- densified a-SiO2, reaction Si-O + H2 → Si-H + H-O of one molecule with one Si-O bond, lowest located in a site search for this bond type: PBE0-D3(BJ) on r2SCAN+rVV10 geometries (remark: barely checked against measurements; the glass is a bond-switching model; probably about 0.2 eV too low, to judge by coupled cluster on molecules) E_TS (vs. free gas + empty glass) 1.65 eV
- NbN (P-6m2), Hf migration by the vacancy mechanism, on Nb's site, paired with a vacancy of Nb: RPBE on r2SCAN geometries (remark: not checked against measurements; activation energies built on it missed their lab check) migration barrier within the (001) plane 2.95 eV, upper-bound activation energy for migration in three dimensions 3.13 eV, energy of the highest solute–vacancy exchange transition state above the lowest-energy solute–vacancy pair 2.52 eV
- shorted capacitor of wurtzite Al0.67Sc0.33N (0001) on Ti-ended TiN(111) and under W(110), 8 cation planes thick, ordered alloy with zigzag chains of the rarer cation, rock-salt TiN and bcc W strained to fit the film, abrupt single-domain model: r2SCAN+rVV10 (remark: not checked against measurements; the bottom electrode is strained by up to 5.6%; such voltages were far off in lab checks, mostly with the wrong sign) built-in voltage V_bi (top minus bottom electron barrier, D = 0) 0.02 V
- amorphous multicomponent oxide with In, Ga and Zn cations in a mole ratio of 1:4:1, O atom (bonded to 3 Ga; 2.73 Å from the defect) at an O vacancy with one H 3.1 Å away (charge -1; as H on metal; the missing O was bonded to 3 Ga; the metals nearest to the vacant site are Ga at 1.6 Å, Ga at 2.3 Å, Ga at 2.6 Å, Ga at 3.0 Å and Zn at 3.2 Å): r2SCAN (remark: such values missed their lab check; a learned potential made the glass; it may ionize in a larger cell; metals trap two of the electrons, and in HSE06 such forms are almost never as stable as charge +1; includes a lasting rearrangement of the glass) ¹⁷O C_Q 5.61 MHz, electric field gradient asymmetry parameter 0.78
- InP (F-43m) with Cl on 3.12% of the P sites (6.1×10²⁰ cm⁻³), periodic array of neutral dopants, at the undoped r2SCAN+rVV10 lattice, site symmetry m, no spin-orbit coupling: r2SCAN (remark: not checked against measurements; the host is distorted throughout the cell; one dopant per cell can't show mixed charge states) host-band free-carrier count per dopant 0.00
- bare wurtzite ZnO(10-10) surface, Br atom (bonded to 2 Zn of the surface) of reacted HBr (split into Br (on Zn) and H (on O)), adsorbed at a surface density of 0.75 × 10¹⁴ per cm²: r2SCAN+rVV10 (remark: other products may be lower) shortest Br–Zn_surf bond distance 2.43 Å, d_max(Br–Zn) to the surface 2.59 Å, height above the topmost non-hydrogen atom of the adsorbate-free surface 2.0 Å
- reactant complex of the gas-phase protolysis Pt(CH3)(cod)(OH) + H2O → Pt(cod)(OH)2 + CH4, singlet; cod: 1,5-cyclooctadiene: ωB97X-D3(BJ) r_Pt–C (bond cleaved in the reaction) 2.04 Å, MBO of the Pt–C bond that breaks in the reaction 0.92, r_H–O (bond cleaved in the reaction) 0.99 Å, MBO of the H–O bond that breaks in the reaction 0.97, Pt-O internuclear distance for the bond formed in going from reactants to products 3.94 Å, Pt-O Mayer bond order (bond formed by the reaction) 0.00
- Al(CH3)2Cl* ⟶ Al(CH3)2* + Cl* on a 3.1 nm⁻² Cp-precovered, Al-terminated RuAl(100) surface, simulation cell of 1.61 nm² in the surface plane: optB88-vdW//rev-vdW-DF2 (remark: the same calculation in rev-vdW-DF2 missed its lab check on clean surfaces' barriers; the barrier may be far too high, as the top wasn't joined to the reactant; no saddle, as the path falls straight to the products) E_a along the proposed path (from the adsorbed reactant) 0.73 eV
- aqueous [As(HPO4)(OH)4]⁻ ⇌ [AsO2(HPO4)(OH)]²⁻ + H2O + H⁺, ligand, in any protonation state: phosphate: ωB97M-V/SMD//B3LYP-D4 with 12 explicit outer waters (remark: this method missed its lab check; the method's mean absolute error on like measurements is 1.6 log units) −log K_a at 25 °C -0.1, standard reaction Gibbs energy at 25 °C -0.7 kJ mol⁻¹
- (2×1)-reconstructed Si(100) surface with each dimer atom capped by one F, C atom (in C2H5; bonded to 3 H and C) of reacted AlEt3 (split into C4H10AlF (with F from the slab, on F) and C2H5 (on Si)), adsorbed at a surface density of 0.85 × 10¹⁴ per cm²: r2SCAN ΔSCF on r2SCAN+rVV10 geometries (remark: its lab check passed, but had no case like this; other products may be lower) C 1s BE (vs. E_vac of the adsorbate-free surface, one-point calibration to experiment) 290.35 eV
- HZO (Pc), F on the O site paired with F on the O site, polar orthorhombic phase, Hf and Zr in alternate (001) planes, charge +1, spin 1/2, on the O site with 1 Hf and 2 Zr at a mean 2.11 Å and the O site with 2 Hf and 1 Zr at a mean 2.11 Å, about C1 symmetry, nucleus: Zr with 7 O at 2.06 to 2.26 Å, 3.42 Å from the atom with the most spin: r2SCAN on HSE06 geometries (remark: not checked against measurements; this charge is never the stable one) quadrupole interaction constant eQV_zz/h for zirconium-91 -21.5 MHz
- clean GaAs(110) slab, Cl atom (in Cl2HSi; bonded to Si; one of 2 alike) of reacted SiHCl3 (split into Cl2HSi (on As) and Cl (on Ga)), adsorbed at a surface density of 0.74 × 10¹⁴ per cm²: PBEsol ΔSCF on r2SCAN+rVV10 geometries (remark: its lab check passed, but had no case like this; other products may be lower) Cl 2p3/2 BE (vs. E_vac of the adsorbate-free surface, one-point calibration to experiment) 204.81 eV
- individual S atom on a suspended single-layer h-BN membrane with an isolated boron monovacancy: transition-state theory on rev-vdW-DF2 on r2SCAN+rVV10 geometries (remark: not checked against measurements; only between two bound sites, not for getting free; leaving the opening costs more; rough, by a factor of ten or more; no tunnelling) common logarithm of the rate per second of passage over the barrier through the sheet, from where it lands, at 25 °C -31.4, common logarithm of the rate per second of passage over the barrier through the sheet, from where it lands, at 400 °C -6.7
- wurtzite GaN with Be on 4.17% of the cation sites and Si on 4.17% of the cation sites, stress-free, one quasi-random Ga44Be2Si2N48 cell, uniform polarization reversal through the layered hexagonal structure: r2SCAN+rVV10 (remark: this method missed its lab check; real films switch at far lower fields) intrinsic switching field from the maximum slope of the energy path, forward 38.8 MV/cm, intrinsic E_c from the steepest slope of the path (backward) 39.0 MV/cm
- Ga dangling bond with three N back-bonds plus an added F atom near the interface between Si3N4 and the polar faces of GaN, 0.6 Å from the Si3N4/Ga-face GaN(0001) interface (interface 1), on the GaN side: HSE06 (remark: one site in one model; the site was built around H, so may be tight; a lower structure may be missing; not checked against measurements) binding energy E_b referenced to an isolated F atom, positive for a bound state, with the defect charge unchanged at 0 5.60 eV, F BE w.r.t. isolated atom (Fermi level at GaN VB maximum, positive = bound) 3.04 eV, fluorine binding energy referenced to the isolated atom (Fermi energy at the center of the GaN bandgap, positive if favorable) 4.65 eV, binding energy with respect to free atomic fluorine for a Fermi level at the GaN conduction-band edge (positive means favourable) 5.50 eV
- amorphous In-Ga-O with In:Ga = 1:1, O atom (bonded to 2 In and 1 Ga; 2.68 Å from the defect) at an O vacancy holding one H (charge -1; as H on metal; the missing O was bonded to 1 In and 2 Ga; nearest metals Ga at 1.7 Å, In at 2.0 Å, Ga at 3.0 Å, Ga at 3.5 Å and Ga at 3.5 Å): r2SCAN (remark: such values missed their lab check; a learned potential made the glass; it may ionize in a larger cell; metals trap two of the electrons, and in HSE06 such forms are almost never as stable as charge +1; includes a lasting rearrangement of the glass) ¹⁷O C_Q 4.76 MHz, electric field gradient asymmetry parameter 0.46
- decomposition of chemisorbed or physisorbed SiCl2F to surface-bound SiClF and Cl on Co/Si-terminated CoSi2(110): harmonic transition-state theory on RPBE//rev-vdW-DF2 log10 of the rate constant of the forward reaction in s⁻¹ at 200 °C 10.7, log10 of the rate constant of the forward reaction in s⁻¹ at 300 °C 11.0, log10 of the rate constant of the forward reaction in s⁻¹ at 400 °C 11.2, log10 k_b (s⁻¹ per site, unit coverages) at 300 °C 11.3
- Ge(100)-(2×1) with one OH and one H coadsorbed on each dimer in a non-alternating arrangement along the row, Hf atom (in C11H24HfN3; bonded to 3 N and 5 C, and to O of the surface) of reacted HfCp(NMe2)3 (turned into C11H24HfN3 (with H from the slab, on O)), adsorbed at a surface density of 0.78 × 10¹⁴ per cm²: HSE06 ΔSCF on r2SCAN+rVV10 geometries (remark: not checked against measurements; other products may be lower; less sure for a transition metal in a compound) Hf 4f7/2 core-level shift relative to Hf bonded to 3 N and 5 C in gas-phase HfCp(NMe2)3 -0.27 eV
- Si DB (N_3 back-bonds) with added S near the SiO2/Si3N4 interface, depth in a-Si3N4 = 6.8 Å, relative to interface 1: TASK (remark: one site in one model; a lower structure may be missing; the passivant also bonds to other atoms; the same calculation in HSE06 missed its lab check) (+1/-1) charge transition level above the VBM of amorphous Si3N4 1.79 eV, (-1/-3) charge transition level above the VBM of amorphous Si3N4 2.47 eV
- bare Ni(111), surface Ni atom (bonded to 9 Ni, and to N of the adsorbate; 0.1 Å above the adsorbate-free surface's top heavy atom; one of 3 alike) beside the adsorbed product of the step Ti(NMe2)4 → Ti(NMe2)3* + NMe2*, coverage 1.20 per nm²: r2SCAN on r2SCAN+rVV10 geometries (remark: the product may have lower forms) ground-state partial charge on Ni from Bader analysis 0.17 e, Q_Bader of Ni (final state, incl. core-hole charge) 0.28 e, local spin moment m_s(Ni) in the ground state 0.72 Bohr magnetons, spin magnetic moment localised on the nickel site with the core-level vacancy present -0.01 Bohr magnetons, difference between the highest and lowest initial-state Ni 2p3/2 shifts of like atoms 0.18 eV
- the gas-phase dissociative ionization e⁻ + PCl2(OSiMe3) → PCl(OSiMe3)⁺ + Cl + 2 e⁻: CCSD(T)//ωB97X-D3(BJ) (remark: not checked against measurements) thermochemical reaction threshold ΔE(0 K) 10.59 eV
- bare tetragonal SrTiO3(001), SrO-ended, ordered monolayer of the amine C10H6F17N (R-NH2 → RNH2*, R = 1H,1H,2H,2H-perfluorodecyl), 2-molecule cell, 2.2 molecules/nm²: optB88-vdW on rev-vdW-DF2 geometries (remark: not checked against measurements) average reaction energy per adsorbate (uncoated surface and gas as reference, negative = favourable) -1.85 eV
- gas-phase reaction MoH2Cp2 + cyclo[NHSiH2NHSiH2] → MoH(cyclo[NSiH2NHSiH2])Cp2 + H2, second reactant: a molecular model of a silazane ring of two Si; surface modeled: silicon nitride: PW6B95-D3(BJ)//ωB97X-D3(BJ) (remark: not checked against measurements; a structure keeps a stray imaginary mode) enthalpy of activation at 298 K (singlet pathway, from separated reactants) 230.3 kJ mol⁻¹
- bare (0001) face of beta-Si3N4, surface Si atom (bonded to 3 N, and to N of the adsorbate; 0.2 Å below the adsorbate-free surface's top heavy atom; Si-N 1.63 to 1.78 Å, Si-adsorbate N 1.86 Å) beside intact adsorbed SiH2(NHtBu)2, adsorbed at a surface density of 0.67 × 10¹⁴ per cm²: r2SCAN on r2SCAN+rVV10 geometries (remark: the surface is metastable, as it has a lower form; partly dissociated, with a bond stretched by over 18%; at best metastable, as a reacted form is lower) ground-state partial charge on Si from Bader analysis 3.04 e, Q_Bader of Si (final state, incl. core-hole charge) 2.93 e
- m-hafnia, Sc on the Hf site paired with S on the O site, charge 0, spin 1/2, on the O site with 3 Hf at a mean 2.08 Å, about C1 symmetry, nucleus: O with 3 Hf at 2.07 to 2.13 Å, 2.62 Å from the atom with the most spin: PBEsol on HSE06 geometries (remark: this charge is never the stable one) isotropic ¹⁷O HFCC -3.94 MHz, electron–nuclear dipolar coupling constant T for ¹⁷O (A∥ = A_iso + 2T) -4.61 MHz, electric quadrupole interaction constant eQV_zz/h of O-17 -1.12 MHz, Voronoi spin population of the atom 0.029 electrons
- Al3Ir (P6_3/mmc), isolated 1.2 nm thick (10-10) slab, 10 atomic layers thick, Al-terminated top and bottom, current in the [1-210] direction at 300 K: PBEsol + non-self-consistent spin-orbit coupling on rescaled r2SCAN geometries (remark: not checked against measurements; partly reconstructed from the ideal cut) ballistic conductance per width G/W at -0.2 eV relative to the Fermi level 5.17 G₀/nm, ballistic conductance per width G/W at -0.1 eV relative to the Fermi level 5.10 G₀/nm, ballistic conductance per width G/W at +0.1 eV relative to the Fermi level 5.25 G₀/nm, ballistic conductance per width G/W at +0.2 eV relative to the Fermi level 5.29 G₀/nm
- surface reaction Al(C2H5)2I* → Al(C2H5)I* + C2H5* over Al-terminated D0_23-ZrAl3(110): optB88-vdW//rev-vdW-DF2 (remark: the same calculation in rev-vdW-DF2 missed its lab check; no saddle, as the path falls straight to the products; a reactant or product has no intact minimum; further bonds break past the saddle) energy of the highest point on the proposed path relative to the gas-phase reactant -1.78 eV
- InGaZnO4 (amorphous, quench rate = 270 K/ps), O atom (neighbours Zn at 1.90 Å (which has 4 O), In at 2.00 Å (3 O), In at 2.07 Å (5 O); 3.54 Å from the defect) at an O vacancy holding one H (charge 0; as H on metal; the missing O was bonded to 1 In and 3 Zn; nearest metals Zn at 1.9 Å, Zn at 2.1 Å, Zn at 2.3 Å, In at 2.5 Å and Ga at 3.7 Å): r2SCAN (remark: a learned potential made the glass; the structure isn't a minimum in HSE06; this form is never the stable one in HSE06) atomic s spin population ρ_s in the PAW sphere 0.006 electrons, atomic p spin population (PAW sphere) 0.057 electrons
- amorphous form of In2O3, O atom (bonded to 3 In; 2.57 Å from the defect) at an O vacancy holding two H (charge 0; as two H on metals; the missing O was bonded to 4 In; nearest metals In at 2.0 Å, In at 2.2 Å, In at 2.3 Å, In at 2.4 Å and In at 3.3 Å): r2SCAN (remark: such values missed their lab check; a learned potential made the glass) ¹⁷O C_Q 5.87 MHz, electric field gradient asymmetry parameter 0.22
- amorphous form of Ga2O3, O atom (bonded to 3 Ga; 2.96 Å from the defect) at an O vacancy holding two H (charge +2; as one H on metal and a hydroxyl; the missing O was bonded to 3 Ga; nearest metals Ga at 1.8 Å, Ga at 1.9 Å, Ga at 2.3 Å, Ga at 3.0 Å and Ga at 3.7 Å): r2SCAN (remark: not checked against measurements; a learned potential made the glass; without the cell's charged background, about 0.2 eV higher per unit of positive charge; with the core hole its sign may differ) initial-state O 1s core-level binding energy shift relative to the O average in the defect-free film 0.75 eV, initial-state O 1s core-level binding energy shift relative to the same atom in the defect-free structure 0.43 eV
- cleavage of the Nb–O bond by aqueous OH⁻ in the NbO(OH)2-ONbO(OH)2 cluster model of Nb2O5, 1 M etchant, +3 explicit H2O, hydrolytic cleavage: PBE0-D3(BJ)/SMD//B3LYP-D4 (remark: this method missed its lab check; in ωB97M-V/SMD it lies below a neighboring minimum, so is no barrier from that side; includes the metal's uptake of water; the metal may hold too few waters; forms with a further bridge, which can be much lower, were left out) relative Gibbs free energy of the Nb–O cleavage TS at 25 °C (separated reactants = 0) -30.7 kJ mol⁻¹
- Mn at the Σ19 (331)[1-10] symmetric-tilt GB of fcc Cu, substitutional at Cu site, 3.59 solute atoms/nm²: PBEsol + Landauer transport (remark: the same calculation in r2SCAN missed its lab check on pure metals' clean boundaries; what a magnetic solute adds depends strongly on the functional; may not be converged) segregation-induced change in GB specific resistance 0.13 fΩ m², RA product 0.382 fΩ m², average probability of electron reflection 30.7 %, Landauer–Büttiker conductance per unit area 0.8024 ×10¹⁵ S/m²